| crystal | symmetry | functional | remark | mixing energy relative to InSb and InP in the P63mc structure [meV per atom] |
|---|---|---|---|---|
| In4SbP3 | Cm | hybrid DFT (HSE06) | doubtful: it includes the strain energy of another functional's geometry | 48.17 |